First-principles data

| crystal | system | method | remark | CN_eff(Gd) | mean bond length of gadolinium atoms [Å] | CN_eff(Hf) | mean bond length of hafnium atoms [Å] | CN_eff(O) | mean bond length of oxygen atoms [Å] |
|---|---|---|---|---|---|---|---|---|---|
| tetragonal (P42/nmc) HfO2 with Gd on 6.25% of the cation sites and compensating vacancies on 1.56% of the O sites | clamped to the polar phase's (111) plane at +1% biaxial strain, in its own lowest orientation, one quasi-random Hf30Gd2O63 cell | r²SCAN+rVV10 | the tetragonal cell is distorted, and is tetragonal only on average | 7.7 | 2.349 | 6.6 | 2.132 | 3.4 | 2.143 |